Relaxed structures from a DFT study of interstitial Cu at the Al core of the 30° Shockley partial in AlSb (F-43m)

They can include metastable forms and reference structures, such as a clean host or a free molecule. Learned potentials proposed many of the starting structures, and made any amorphous part.

The defect in the dipole's cell (Al288CuSb288, charge -1), relaxed in r2SCAN:
577
Lattice="23.3494 -21.4254 1.0394 22.1577 21.4254 -0.9375 0 0 17.4789" pbc="T T T"
Sb 13.615 10.248 -0.394
Al 16.155 11.131 -0.258
Al 31.302 11.183 -0.33
Sb 18.729 6.686 -0.209
Sb 26.314 6.683 -0.174
Al 21.255 7.57 -0.173
Al 28.825 7.583 -0.233
Sb 21.234 10.245 -0.186
Sb 28.798 10.253 -0.238
Al 23.758 11.137 -0.181
Sb 16.185 13.815 -0.228
Al 26.288 14.713 -0.177
Sb 23.868 3.117 -0.091
Al 18.785 4.01 -0.138
Al 26.377 4.012 -0.118
Sb 23.767 13.811 -0.141
Al 18.725 14.701 -0.149
Sb 18.79 17.377 -0.055
Sb 26.329 17.383 -0.093
Al 16.458 0.445 0.026
Al 23.998 0.448 0.039
Al 21.331 18.284 -0.026
Sb 13.979 -0.456 0.109
Al 14.091 -3.124 0.272
Al 29.251 -3.149 0.259
Sb 11.619 -4.063 0.448
Sb 34.476 -3.922 0.439
Sb 31.933 -7.589 0.466
Al 11.659 -6.71 0.46
Al 34.462 -6.63 0.538
Sb 9.142 -7.59 0.643
Al 6.687 -3.118 0.784
Al 37.041 -3.062 0.92
Sb 6.794 -0.442 0.979
Al 4.324 0.462 1.025
Sb 44.876 -0.461 1.193
Al 42.389 0.453 1.25
Sb 4.626 3.13 1.329
Sb 37.192 -0.401 1.373
Al 7.212 3.965 1.419
Sb 7.251 6.66 1.511
Al 37.582 4.091 1.621
Sb 37.623 6.75 1.658
Al 9.8 7.523 1.708
Sb 12.433 3.051 1.846
Sb 35.072 3.267 1.816
Al 32.59 7.646 1.806
Sb 32.57 10.304 1.829
Al 12.347 11.161 1.769
Sb 10.278 -0.582 1.927
Sb 14.909 6.677 1.873
Sb 30.095 6.706 1.944
Sb 17.431 10.248 1.94
Al 14.945 3.992 1.958
Al 30.152 4.035 2.025
Sb 22.526 6.679 2.019
Al 17.441 7.567 1.962
Al 25.045 7.57 2.01
Sb 25.018 10.241 2
Al 19.964 11.135 1.996
Al 27.535 11.139 1.956
Sb 19.984 13.812 2.037
Sb 27.531 13.806 1.993
Sb 32.743 -0.45 2.144
Sb 20.07 3.118 2.067
Sb 27.656 3.114 2.067
Al 22.587 4.006 2.082
Al 22.515 14.708 2.054
Sb 22.572 17.383 2.148
Al 25.104 18.293 2.118
Sb 25.307 -0.458 2.215
Al 20.203 0.448 2.228
Sb 17.693 -0.441 2.257
Al 12.657 0.389 2.281
Al 27.807 0.448 2.259
Sb 20.399 -18.293 2.402
Al 22.924 -17.391 2.369
Sb 22.995 -14.714 2.449
Sb 22.929 -4.013 2.371
Al 17.848 -3.111 2.389
Al 25.448 -3.129 2.383
Al 17.978 -13.796 2.508
Al 25.527 -13.828 2.464
Sb 17.98 -11.127 2.53
Sb 25.549 -11.148 2.49
Al 28.084 -10.275 2.541
Al 20.497 -10.243 2.486
Sb 20.472 -7.57 2.462
Sb 28.072 -7.592 2.508
Al 15.407 -6.675 2.534
Al 22.99 -6.687 2.451
Sb 15.346 -4.006 2.47
Sb 30.564 -4.02 2.48
Al 33.088 -3.083 2.541
Al 30.6 -6.702 2.603
Al 10.376 -3.096 2.638
Al 35.063 0.73 2.624
Sb 33.173 -11.199 2.705
Al 12.927 -10.229 2.654
Sb 12.895 -7.562 2.662
Sb 35.722 -7.562 2.757
Al 7.885 -6.716 2.85
Sb 7.903 -4.065 2.929
Al 38.271 -6.702 2.989
Sb 38.328 -4.022 3.08
Al 40.893 -3.141 3.179
Sb 3.11 -0.45 3.229
Al 8.209 0.412 3.171
Al 0.614 0.455 3.304
Sb 41.143 -0.472 3.413
Al 38.653 0.405 3.512
Sb 8.485 3.074 3.624
Sb 38.803 3.105 3.752
Sb 11.075 6.607 3.93
Al 36.367 7.64 3.853
Al 11.062 3.895 3.952
Al 33.871 4.201 4.009
Sb 33.83 6.837 3.996
Al 13.605 7.546 4.034
Sb 13.614 10.246 3.981
Al 31.312 11.163 4.04
Al 28.83 7.591 4.135
Sb 28.799 10.258 4.131
Al 16.152 11.136 4.114
Sb 16.178 13.821 4.148
Sb 16.252 3.11 4.179
Sb 31.43 3.122 4.182
Al 18.779 4.001 4.235
Al 26.379 4.006 4.25
Sb 18.722 6.678 4.162
Sb 26.321 6.68 4.189
Al 21.25 7.566 4.197
Sb 21.232 10.242 4.183
Al 23.757 11.135 4.189
Sb 23.769 13.81 4.229
Al 18.719 14.703 4.225
Al 26.293 14.71 4.195
Sb 23.872 3.114 4.272
Sb 18.778 17.38 4.327
Sb 26.339 17.384 4.284
Al 21.32 18.286 4.346
Sb 29.043 -0.468 4.442
Sb 21.524 -0.449 4.399
Al 16.394 0.44 4.436
Al 24.027 0.444 4.389
Al 31.53 0.431 4.354
Sb 24.173 -18.29 4.546
Al 21.648 -3.12 4.542
Sb 13.879 -0.463 4.545
Al 19.149 -17.395 4.603
Al 26.718 -17.397 4.559
Sb 26.788 -14.716 4.65
Al 21.738 -13.822 4.64
Sb 24.26 -7.583 4.644
Al 19.202 -6.681 4.643
Sb 19.139 -4.01 4.566
Sb 26.73 -4.029 4.586
Al 29.252 -3.135 4.634
Sb 19.218 -14.716 4.674
Al 29.335 -13.845 4.721
Sb 29.363 -11.155 4.74
Sb 21.754 -11.145 4.666
Al 24.279 -10.259 4.67
Al 16.719 -10.238 4.721
Sb 16.69 -7.571 4.7
Al 26.787 -6.705 4.678
Al 14.079 -3.127 4.666
Sb 14.207 -11.129 4.805
Sb 31.918 -7.566 4.805
Sb 34.48 -3.906 4.788
Al 31.903 -10.267 4.859
Al 11.63 -6.661 4.864
Al 34.45 -6.616 4.899
Sb 11.572 -3.982 4.869
Sb 9.136 -7.602 5.016
Al 6.708 -3.143 5.156
Al 35.111 0.73 5.242
Al 37.066 -3.095 5.263
Sb 6.912 -0.466 5.348
Al 4.415 0.455 5.415
Sb 44.832 -0.456 5.567
Al 42.334 0.452 5.643
Sb 37.419 -0.468 5.717
Sb 4.634 3.131 5.702
Al 7.199 4.001 5.786
Sb 7.247 6.686 5.882
Al 37.607 4.093 5.951
Sb 37.631 6.752 6.011
Sb 35.116 3.247 6.134
Al 9.798 7.538 6.077
Al 12.343 11.171 6.138
Sb 12.391 3.035 6.224
Sb 14.896 6.658 6.247
Al 32.581 7.648 6.21
Sb 32.568 10.301 6.217
Al 14.932 3.968 6.332
Al 30.145 4.026 6.344
Sb 30.09 6.699 6.31
Al 17.432 7.555 6.332
Sb 17.426 10.238 6.307
Al 27.533 11.13 6.328
Sb 20.082 3.118 6.432
Sb 27.645 3.117 6.438
Al 22.598 4.006 6.449
Sb 22.529 6.678 6.386
Al 25.048 7.566 6.374
Sb 25.016 10.237 6.368
Al 19.96 11.127 6.365
Sb 19.983 13.804 6.404
Sb 27.523 13.796 6.37
Al 22.512 14.703 6.422
Sb 32.966 -0.386 6.491
Sb 22.568 17.378 6.512
Al 25.096 18.291 6.488
Sb 17.766 -0.454 6.581
Sb 25.272 -0.461 6.598
Al 20.259 0.448 6.57
Al 27.762 0.447 6.589
Al 22.918 -17.392 6.74
Sb 22.923 -4.016 6.739
Al 17.874 -3.124 6.747
Al 25.438 -3.131 6.747
Sb 20.388 -18.293 6.775
Sb 22.992 -14.714 6.819
Al 25.524 -13.824 6.834
Sb 20.47 -7.573 6.829
Al 22.987 -6.689 6.819
Sb 15.378 -4.035 6.823
Sb 30.591 -3.995 6.843
Al 12.643 0.403 6.784
Al 17.983 -13.795 6.87
Sb 17.981 -11.128 6.896
Sb 25.551 -11.144 6.859
Al 28.087 -10.266 6.914
Al 20.497 -10.244 6.853
Sb 28.083 -7.581 6.876
Al 15.427 -6.702 6.894
Al 33.119 -3.039 6.895
Al 12.939 -10.276 7.002
Sb 12.926 -7.622 6.987
Al 30.616 -6.681 6.961
Sb 33.169 -11.185 7.069
Sb 35.71 -7.553 7.122
Al 7.879 -6.744 7.228
Al 10.385 -3.255 7.182
Sb 7.871 -4.09 7.33
Al 38.259 -6.696 7.366
Sb 38.304 -4.013 7.47
Al 40.866 -3.13 7.556
Sb 3.106 -0.45 7.569
Al 0.617 0.459 7.641
Al 8.001 0.456 7.638
Sb 41.049 -0.452 7.818
Sb 10.383 -0.662 7.875
Al 38.552 0.487 7.956
Sb 8.46 3.099 7.994
Sb 38.784 3.16 8.133
Al 36.371 7.613 8.218
Al 11.056 3.905 8.341
Al 33.864 4.071 8.346
Sb 11.066 6.613 8.3
Sb 13.609 10.249 8.348
Sb 33.855 6.738 8.354
Al 13.601 7.548 8.406
Al 31.299 11.159 8.414
Sb 16.275 3.11 8.543
Sb 31.388 3.146 8.535
Sb 18.73 6.685 8.529
Al 28.825 7.574 8.503
Sb 28.794 10.242 8.501
Al 16.151 11.129 8.482
Sb 16.179 13.813 8.511
Al 31.596 0.487 8.619
Sb 23.874 3.113 8.644
Al 18.794 4.01 8.598
Al 26.381 4.011 8.618
Sb 26.313 6.681 8.562
Al 21.256 7.569 8.564
Sb 21.231 10.243 8.553
Al 23.756 11.134 8.558
Sb 23.761 13.807 8.6
Al 18.72 14.699 8.589
Al 26.282 14.705 8.57
Sb 29.094 -0.447 8.747
Sb 18.78 17.375 8.683
Sb 26.31 17.376 8.659
Al 21.32 18.284 8.711
Sb 21.514 -0.451 8.779
Al 16.564 0.449 8.772
Al 24.012 0.442 8.769
Sb 24.173 -18.288 8.913
Al 26.717 -17.395 8.932
Sb 19.143 -4.017 8.938
Sb 26.735 -4.018 8.949
Al 21.648 -3.122 8.911
Sb 14.109 -0.491 8.855
Al 19.148 -17.386 8.978
Sb 19.214 -14.708 9.046
Sb 26.787 -14.715 9.018
Al 21.736 -13.819 9.01
Sb 21.755 -11.141 9.036
Al 24.28 -10.255 9.039
Sb 24.263 -7.578 9.012
Al 19.203 -6.689 9.014
Al 26.79 -6.697 9.041
Al 14.139 -3.172 9.025
Al 29.257 -3.116 8.978
Al 29.334 -13.849 9.104
Sb 29.362 -11.158 9.114
Al 16.716 -10.254 9.091
Sb 16.693 -7.586 9.074
Sb 14.204 -11.152 9.175
Al 31.9 -10.266 9.229
Sb 31.912 -7.566 9.173
Al 11.693 -6.855 9.224
Sb 11.707 -4.23 9.237
Sb 34.462 -3.907 9.161
Al 34.442 -6.614 9.272
Sb 9.14 -7.616 9.391
Al 6.663 -3.131 9.541
Al 37.026 -3.066 9.651
Sb 6.727 -0.45 9.782
Al 4.269 0.472 9.815
Sb 44.86 -0.46 9.91
Al 42.377 0.456 9.973
Sb 37.201 -0.405 10.103
Sb 4.613 3.135 10.083
Al 7.196 3.973 10.191
Sb 7.245 6.665 10.264
Al 37.583 4.09 10.356
Sb 37.621 6.75 10.395
Sb 35.071 3.273 10.549
Al 9.794 7.531 10.456
Al 32.587 7.632 10.544
Al 12.342 11.17 10.509
Sb 12.442 3.06 10.579
Sb 14.912 6.677 10.612
Sb 32.573 10.287 10.571
Al 14.966 3.993 10.696
Al 30.15 4.024 10.737
Sb 30.093 6.694 10.679
Al 17.445 7.567 10.701
Al 25.047 7.573 10.745
Sb 17.429 10.247 10.679
Sb 25.017 10.243 10.738
Al 19.962 11.133 10.736
Al 27.536 11.134 10.695
Sb 27.531 13.8 10.735
Sb 20.083 3.121 10.803
Sb 27.65 3.118 10.807
Al 22.597 4.01 10.815
Sb 22.53 6.682 10.756
Sb 19.977 13.809 10.776
Al 22.506 14.703 10.795
Sb 10.446 -0.683 10.858
Sb 32.729 -0.445 10.866
Al 27.806 0.447 10.916
Sb 22.551 17.377 10.887
Al 25.076 18.287 10.866
Sb 17.785 -0.454 10.985
Sb 25.301 -0.454 10.958
Al 12.844 0.428 11.001
Al 20.268 0.452 10.959
Sb 20.394 -18.291 11.14
Al 22.919 -17.388 11.11
Sb 22.923 -4.013 11.109
Al 17.889 -3.126 11.123
Al 25.437 -3.125 11.106
Sb 22.991 -14.711 11.188
Al 17.977 -13.798 11.246
Al 25.523 -13.826 11.204
Sb 25.546 -11.146 11.229
Al 20.496 -10.245 11.224
Sb 20.472 -7.572 11.203
Sb 28.069 -7.591 11.244
Al 22.99 -6.687 11.188
Sb 15.399 -4.042 11.209
Sb 30.558 -4.016 11.202
Sb 17.979 -11.13 11.271
Al 28.082 -10.275 11.286
Al 15.437 -6.711 11.269
Al 30.597 -6.696 11.325
Al 33.077 -3.069 11.265
Al 35.052 0.722 11.305
Sb 33.167 -11.19 11.438
Al 12.953 -10.312 11.391
Sb 12.952 -7.668 11.402
Al 10.433 -3.308 11.393
Sb 35.711 -7.551 11.491
Al 7.887 -6.729 11.597
Al 38.264 -6.702 11.726
Sb 7.895 -4.071 11.681
Sb 38.317 -4.021 11.814
Al 40.883 -3.141 11.918
Al 8.177 0.373 11.948
Sb 3.023 -0.456 11.972
Al 0.549 0.462 12.037
Sb 41.143 -0.471 12.145
Al 38.655 0.409 12.242
Sb 8.517 3.037 12.36
Sb 38.8 3.108 12.492
Al 36.373 7.627 12.603
Al 11.092 3.886 12.716
Al 33.87 4.2 12.745
Sb 11.079 6.601 12.664
Sb 33.832 6.834 12.738
Sb 13.613 10.247 12.715
Al 13.607 7.547 12.773
Al 31.312 11.156 12.778
Sb 16.274 3.115 12.916
Sb 31.423 3.136 12.912
Sb 18.731 6.685 12.9
Sb 26.317 6.687 12.928
Al 21.257 7.57 12.935
Al 28.829 7.587 12.868
Sb 21.234 10.244 12.922
Sb 28.8 10.253 12.869
Al 16.151 11.136 12.853
Al 23.758 11.136 12.929
Sb 16.174 13.822 12.885
Al 26.288 14.709 12.935
Sb 23.87 3.118 13.012
Al 18.795 4.01 12.97
Al 26.374 4.017 12.978
Sb 23.766 13.809 12.967
Al 18.715 14.702 12.965
Sb 26.33 17.379 13.016
Sb 29.029 -0.45 13.148
Al 16.503 0.447 13.14
Al 24.025 0.448 13.128
Al 31.52 0.451 13.067
Sb 18.769 17.379 13.065
Al 21.308 18.285 13.089
Sb 14.03 -0.47 13.23
Sb 21.529 -0.447 13.157
Sb 24.16 -18.287 13.289
Al 19.147 -17.392 13.343
Al 26.707 -17.392 13.313
Sb 19.149 -4.012 13.319
Sb 26.71 -4.026 13.317
Al 21.653 -3.118 13.285
Al 29.221 -3.117 13.321
Sb 19.214 -14.713 13.416
Sb 26.782 -14.712 13.392
Al 21.735 -13.82 13.381
Sb 21.751 -11.142 13.409
Al 24.276 -10.258 13.41
Sb 24.259 -7.58 13.386
Al 19.208 -6.683 13.389
Al 26.787 -6.702 13.409
Al 14.119 -3.146 13.377
Al 29.334 -13.856 13.481
Sb 29.363 -11.163 13.484
Al 16.722 -10.243 13.468
Sb 16.699 -7.577 13.455
Sb 31.919 -7.567 13.533
Sb 34.47 -3.891 13.518
Sb 14.215 -11.147 13.57
Al 31.902 -10.273 13.599
Al 11.678 -6.772 13.576
Al 34.45 -6.611 13.644
Sb 11.662 -4.128 13.585
Sb 9.148 -7.611 13.756
Al 6.686 -3.115 13.901
Al 35.196 0.76 13.914
Al 37.067 -3.098 14.005
Sb 6.795 -0.443 14.103
Al 4.323 0.461 14.139
Sb 44.805 -0.458 14.315
Al 42.315 0.454 14.388
Sb 4.63 3.127 14.442
Sb 37.452 -0.476 14.467
Al 7.226 3.932 14.551
Sb 7.257 6.637 14.624
Al 37.609 4.092 14.698
Sb 37.63 6.751 14.767
Al 9.8 7.52 14.818
Sb 10.293 -0.614 14.918
Sb 35.111 3.247 14.877
Al 32.583 7.652 14.949
Al 12.344 11.163 14.876
Sb 12.44 3.041 14.959
Sb 14.91 6.674 14.982
Sb 30.088 6.709 15.05
Sb 17.431 10.246 15.046
Sb 32.57 10.305 14.958
Al 14.952 3.989 15.068
Al 30.133 4.04 15.067
Sb 22.531 6.682 15.127
Al 17.442 7.566 15.07
Al 25.05 7.571 15.116
Sb 25.02 10.243 15.109
Al 19.965 11.131 15.104
Al 27.538 11.139 15.065
Sb 19.984 13.807 15.142
Sb 27.535 13.806 15.103
Sb 32.986 -0.323 15.237
Sb 20.081 3.122 15.176
Sb 27.635 3.133 15.172
Al 22.596 4.01 15.188
Al 22.513 14.704 15.161
Sb 22.566 17.377 15.249
Al 25.094 18.289 15.222
Sb 25.26 -0.453 15.344
Sb 17.759 -0.445 15.348
Al 20.252 0.452 15.326
Al 27.743 0.466 15.285
Al 12.669 0.375 15.373
Sb 20.381 -18.292 15.516
Al 22.909 -17.389 15.484
Sb 30.554 -4.079 15.524
Sb 22.918 -4.013 15.488
Al 17.871 -3.117 15.492
Al 25.429 -3.122 15.48
Sb 22.988 -14.711 15.559
Al 17.982 -13.794 15.616
Al 25.52 -13.823 15.576
Sb 17.979 -11.125 15.647
Sb 25.547 -11.143 15.599
Al 20.496 -10.242 15.599
Sb 20.468 -7.569 15.58
Sb 28.075 -7.584 15.617
Al 15.424 -6.687 15.638
Al 22.986 -6.687 15.563
Sb 15.375 -4.018 15.574
Al 28.085 -10.274 15.654
Al 30.635 -6.79 15.731
Al 10.395 -3.119 15.741
Al 33.156 -3.06 15.659
Sb 33.17 -11.198 15.806
Al 12.942 -10.271 15.762
Sb 12.929 -7.618 15.76
Sb 35.714 -7.558 15.859
Al 7.889 -6.71 15.958
Sb 7.906 -4.056 16.044
Al 38.262 -6.698 16.107
Sb 38.305 -4.015 16.213
Al 40.869 -3.13 16.301
Sb 3.07 -0.454 16.309
Al 8.266 0.342 16.335
Cu 31.075 -1.713 16.418
Al 0.594 0.46 16.387
Sb 41.053 -0.453 16.573
Al 38.559 0.488 16.72
Sb 8.515 3.027 16.745
Sb 38.785 3.159 16.88
Sb 11.079 6.604 17.035
Al 36.37 7.631 16.971
Al 11.08 3.892 17.075
Al 33.874 4.079 17.098
Sb 33.857 6.746 17.095
Al 13.606 7.548 17.141
Sb 16.266 3.116 17.286
Sb 31.377 3.198 17.275
Al 31.631 0.569 17.421
Sb 21.495 -0.446 17.541
Sb 29.052 -0.411 17.483
Sb 24.171 -18.288 17.65
Al 19.149 -17.385 17.721
Al 26.718 -17.395 17.668
Sb 19.129 -4.006 17.692
Sb 26.725 -4.014 17.682
Al 21.638 -3.118 17.661
Sb 19.216 -14.708 17.789
Sb 26.788 -14.715 17.756
Al 29.339 -13.862 17.832
Al 21.737 -13.818 17.753
Sb 29.364 -11.168 17.849
Sb 21.757 -11.14 17.778
Al 24.282 -10.254 17.781
Al 16.711 -10.237 17.838
Sb 16.68 -7.568 17.826
Sb 24.266 -7.575 17.753
Al 19.193 -6.678 17.761
Al 26.794 -6.697 17.788
Sb 14.197 -11.129 17.941
Al 31.906 -10.291 17.973
